Crystal & Symmetry & Theory & Formation enthalpy [eV atom⁻¹] \\
\hline
orthorhombic Li2NbVS4 & Pmma, orthorhombic & r2SCAN+rVV10 & -1.43 \\